Computed values

one-shot HSE06 on r²SCAN+rVV10 orbitals and geometries run on free-standing (011) slab of polar orthorhombic (Pca21) ZrO2 with 8 cation layers, polar axis c, with 1 × (3 O replaced by 2 N) on each face per 38 Å² cell (remark: not checked against measurements; it may have no barrier to the lower form; only metastable; the k-mesh can miss a band edge) finished: electron affinity (from the bulk band edge, polarization's positive face) = 0.89 eV, electron affinity (from the bulk band edge, polarization's negative face) = 1.84 eV
r²SCAN+rVV10//rev-vdW-DF2 run on dissociation of adsorbed CH3CHC into CH2CHC* and H* on Si-terminated TaSi2(10-12) (remark: not checked against measurements; the surface itself rearranges) finished: reaction energy (each species adsorbed separately) = -0.14 eV
rev-vdW-DF2 run on Ru(10-11) with adsorbed cyclo-C(CH2CH3)CH2CH2CH2CH (remark: this method missed its lab check on binding energies) finished: harmonic free energy of adsorption at 10 Pa (200 °C) = -0.41 eV, harmonic free energy of adsorption at 10 Pa (300 °C) = -0.12 eV, harmonic free energy of adsorption at 10 Pa (400 °C) = 0.17 eV
RPBE run on silicon solute at the Σ11[1-10](113) symmetrical tilt grain boundary in face-centered cubic iridium, one solute atom per 0.86 nm² (remark: the same calculation in r2SCAN missed its lab check) finished: segregation energy from a substitutional site in bulk Ir (negative if bound) (most stable site) = -0.52 eV
ωB97X-D3(BJ) run on gas-phase insertion reaction of SiH2 with Ti(CH3)Cl3 giving Ti(SiH2Cl)(CH3)Cl2 finished: Hirshfeld charge on the Ti in the product = 0.39 e, Hirshfeld charge on the Si in the product = 0.20 e
rev-vdW-DF2 run on clean Au(111), ordered monolayer of the thiol C12H26S (R-SH → RS* + ½ H2, R = dodecyl), 3.92 molecules per nm², 2 per cell (remark: this kind of calculation missed its lab check; without the metal adatoms that real thiolates bind; such tilts were far too large; without the herringbone reconstruction) finished: mean tilt of the tails from the surface normal = 47 degrees
DD-PBE0 run on H_i defect in amorphous In-Ga-Zn oxide, cation ratio In:Ga:Zn = 10:1:1 (remark: a learned potential made the glass; not checked against measurements) finished: standard deviation over samples of the transition level (+1/-1, between each charge's most stable site, counting only the hydride at -1) = 0.11 eV
a collision-limit estimate on PBE0-D3(BJ) run on the gas-phase reaction Pb(OiPr)2 → Pb(OiPr) + OiPr (remark: not checked against measurements) finished: log10 of an upper bound on the high-pressure rate constant in s⁻¹ (200 °C) = -9.8, log10 of an upper bound on the high-pressure rate constant in s⁻¹ (300 °C) = -4.6, log10 of an upper bound on the high-pressure rate constant in s⁻¹ (400 °C) = -1.0
scalar-relativistic r²SCAN run on an isolated pair of neutral S and Ar atoms, lowest electronic state found, positive if the Ar end is positive finished: dipole moment (0.15 Å apart) = -0.62 D, dipole moment (0.2 Å apart) = -0.59 D, dipole moment (0.25 Å apart) = -0.18 D, dipole moment (0.3 Å apart) = 0.22 D, dipole moment (0.35 Å apart) = 0.57 D, dipole moment (0.4 Å apart) = 0.43 D
transition-state theory on ωB97M-V//r²SCAN+rVV10 run on a-SiO2 (F coverage: 4.1 nm⁻²), (cyclopentadienyl)tris(dimethylamido)hafnium adsorbed, 1.45 nm² cell, gas at 10 Pa (remark: not checked against measurements; one patch of a glass that a learned potential made; the slab has a lower form) finished: log10 of the equilibrium fractional coverage by the intact molecule, ignoring reactions (250 °C) = -9.7
r²SCAN on r²SCAN+rVV10 geometries run on hydroxylated α-Al2O3(0001) (15.3 bridging OH/nm²), F atom (bonded to Mo; accepting an H bond from O; one of 5 alike) of intact adsorbed MoF6, coverage 0.73 per nm² (remark: a bond of the surface opens; less sure, as electrons probably drifted into a level that the hole pulls down) finished: Bader charge of F (with the core hole, counting its charge) = 0.02 e, adsorbate's gain of Bader electrons with the core hole (which overstates the charge transfer) = 0.33
r2SCAN run on a-InGaZnO (In:Ga:Zn = 1:1:4), O atom (bonded to 4 Zn; 3.74 Å from the defect) at an O vacancy (charge +2; the missing O was bonded to 2 Ga and 1 Zn; nearest metals Zn at 2.6 Å, Ga at 3.0 Å, Zn at 3.1 Å, Ga at 3.1 Å and In at 3.1 Å) (remark: not checked against measurements; a learned potential made the glass; includes a lasting rearrangement of the glass; without the cell's charged background, about 0.2 eV higher per unit of positive charge; with the core hole its sign may differ) finished: initial-state O 1s binding-energy shift (relative to its element's mean in the defect-free film) = 0.25 eV, initial-state O 1s binding-energy shift (relative to the same atom without the defect) = -0.02 eV
r2SCAN run on zinc-blende SiC (3C, F-43m) containing 4.5×10²⁰ Ga atoms/cm³ in place of 0.926% of the Si atoms, periodic array of neutral dopants, at the undoped r2SCAN lattice, no spin-orbit coupling (remark: not checked against measurements) finished: Fermi level below the valence band edge = 0.053 eV, Fermi level below the conduction band edge = 1.735 eV
RPBE on r²SCAN+rVV10 geometries run on one Hf atom on a perfect, vacancy-free 1H-MoTe2 ML sheet (freestanding) (remark: not checked against measurements; the top is a crossing of two electronic states; assumes that the spin changes freely) finished: barrier to pass through the sheet from its deepest site = 3.70 eV
HSE06 run on tetragonal (P42/nmc) Hf0.5Zr0.5O2 with Be on 9.38% of the cation sites and compensating vacancies on 4.69% of the O sites, stress-free, one quasi-random Zr15Hf14Be3O61 cell (remark: not checked against measurements; the tetragonal cell is distorted, and is tetragonal only on average) finished: shortest edge of the pseudocubic cell = 5.050 Å, middle edge of the pseudocubic cell = 5.061 Å, longest edge of the pseudocubic cell = 5.164 Å
r²SCAN+rVV10 run on amorphous InGaZnO4 surface model (OH coverage = 6.9 nm⁻²), band of the O-H stretch of OH bonded to Ga and In (2 modes per cell), 1.2 nm² cell (remark: one small patch, and a learned potential made the glass) finished: mean length of the stretching bonds = 0.963 Å, Cartesian force constant between the bond's two atoms (along the bond) = 49.3 eV/Å²
PBEsol on r²SCAN geometries run on Pd (Fm-3m, cubic), four-layer hexagonal inclusion on (111), both faces together (remark: not checked against measurements) finished: fault energy = 355 mJ/m²
HSE06 on r²SCAN+rVV10 geometries run on HfO2:Gd,Ti (Pbcn, cation fractions 12.5% Gd and 6.25% Ti, compensating V_O on 3.12% of O sites), stress-free, one quasi-random Hf26Gd4Ti2O62 cell (remark: not checked against measurements; the polar phase is strongly distorted; 4f levels left out) finished: highest filled level relative to the polar Pca21 phase's (aligned at the anions) = -0.29 eV, lowest empty level relative to the polar Pca21 phase's (aligned at the anions) = 0.05 eV
rev-vdW-DF2 run on reaction Co(CH3CH(CH3)NCHCNCH(CH3)CH3)(iPr-dad)* → Co(iPr-dad)* + CH3CH(CH3)NCHCNCH(CH3)CH3* on Si-terminated CoSi2(111), iPr-dad: 1,4-diisopropyl-1,4-diazabutadiene (remark: this method puts whole depositions too far uphill; close to its periodic image, so may depend on the cell's size) finished: reaction energy (each species adsorbed separately) = -0.86 eV
ωB97M-V//ωB97X-D3(BJ) run on gas-phase ion-pair formation e⁻ + IrMe(CO)4 → Ir(CO)4⁺ + CH3⁻ + e⁻ (remark: not checked against measurements) finished: thermochemical threshold energy at 0 K = 9.00 eV
r²SCAN+rVV10 run on a shorted capacitor of polar (Pca21) Hf0.5Zr0.5O2 (001) between Ir(110) electrodes, 8 cation planes thick, ordered alloy, fcc Ir strained to fit the film, abrupt single-domain model, polarization counted from cubic fluorite, polarized from bottom to top, with one O vacancy in the outermost layer at the top interface, one per 79 Å², neutral cell, planes counted from the interface that the polarization points away from (remark: not checked against measurements) finished: density of states at the Fermi level in cation plane 7 = 0.0058 per eV per cation, density of states at the Fermi level in cation plane 8 = 0.11 per eV per cation
r²SCAN+rVV10 run on wurtzite Al0.67Sc0.33N with Lu on 8.33% of the cation sites, stress-free, one quasi-random Al28Sc16Lu4N48 cell finished: density = 4.126 g/cm³, effective polar phonon frequency (perpendicular to c) = 593 cm-1, effective polar phonon frequency (along c) = 468 cm-1
PBEsol ΔSCF on r²SCAN geometries run on TiN(001)/amorphous HfO2/TiN(001) with an excess of 5.2 O atoms nm⁻², mean line of the regular Ti atoms inside the electrode in a stack (remark: one small model of the interface; the stack has a lower, rebuilt form) finished: core-level Ti 2p3/2 binding energy (from the Fermi level, calibrated to one measured line) = 455.51 eV
rev-vdW-DF2 run on elementary step CH3N(CH2)CH2CN(CH)CH3* → CH3N(CH)CH2CN(CH)CH3* + H* at the Al/Co-terminated (110) surface of CoAl (remark: this method missed its lab check) finished: activation barrier from the adsorbed reactant = 0.49 eV
r²SCAN-D4//ωB97X-D3(BJ) run on dissociative electron attachment to gas-phase AlFBr2 yielding AlFBr⁻ + Br (remark: not checked against measurements) finished: thermochemical threshold energy at 0 K = 2.12 eV
r²SCAN+rVV10 run on atomic Cl adsorbed on bare zinc-blende ZnS(110), coverage 0.82 per nm² (remark: the gap nearly closes, so it's sensitive to the cell and method) finished: shortest bond from adsorbate Cl to surface Zn = 2.20 Å
PBEsol on r²SCAN geometries run on Mo2N (I41/amd, tetragonal), manganese diffusion via vacancies, on Mo's site, paired with a vacancy of Mo (remark: the same calculation in r2SCAN missed its lab check; the host's order may not be its lowest; the perfect host can distort, which makes this less sure; may not be converged with the cell's size; a lower path may be missing) finished: activation energy of diffusion at a fixed vacancy concentration = 2.57 eV
transition-state theory on optB88-vdW//r²SCAN+rVV10 run on TiN(111), with a full layer of NH in the places of the next N, reaction N-H* + RuO4 → N* and (RuO4·H)*, 0.93 nm² cell, gas at 10 Pa (remark: r2SCAN+rVV10 missed its lab check on sticking probabilities; a structure isn't fully relaxed; includes a rearrangement of the surface) finished: log10 of the rate constant of the reaction from the adsorbed state in s⁻¹ (250 °C) = 8.9
scalar-relativistic r²SCAN run on an isolated pair of neutral O and Ne atoms, lowest electronic state found finished: highest occupied orbital energy (1.3 Å apart) = -6.84 eV, highest occupied orbital energy (1.4 Å apart) = -7.19 eV, highest occupied orbital energy (1.5 Å apart) = -6.87 eV, highest occupied orbital energy (1.6 Å apart) = -7.10 eV, highest occupied orbital energy (1.8 Å apart) = -7.45 eV, highest occupied orbital energy (2 Å apart) = -7.66 eV
RPBE run on SiC (P63mc, hexagonal), 4H polytype, in tension along [2-1-13], other stresses relaxed finished: true tensile stress (at 1% tensile strain) = 4.60 GPa, true tensile stress (at 2.5% tensile strain) = 11.2 GPa, true tensile stress (at 5% tensile strain) = 21.0 GPa, true tensile stress (at 7.5% tensile strain) = 29.5 GPa, true tensile stress (at 10% tensile strain) = 36.3 GPa, true tensile stress (at 12.5% tensile strain) = 41.5 GPa
PBEsol (partly with r²SCAN force constants) + T-matrix and Boltzmann transport run on cubic AlAs, point defect P_Al, charge +2, no free-carrier scattering, 1e20 defects/cm³ (remark: the same calculation in r2SCAN missed its lab check on dopants that give free carriers; the defect's scattering is probably a little low) finished: lattice thermal conductivity at 300 K (free paths limited by boundaries to 20 nm) = 6.56 W/(m K), lattice thermal conductivity at 300 K (free paths limited by boundaries to 100 nm) = 14.7 W/(m K), lattice thermal conductivity at 300 K (free paths limited by boundaries to 1000 nm) = 30.0 W/(m K)
r2SCAN run on nitrogen incorporated in place of oxygen in an amorphous Ga-Zn-O network (Ga-to-Zn ratio of 5 to 1), at an O site originally bonded to Ga at 1.84 Å, Ga at 1.92 Å, Ga at 1.96 Å (remark: a learned potential made the glass; not checked against measurements, and a related check on crystals missed; one site in one model) finished: transition level above valence band (+1/-1) = 1.01 eV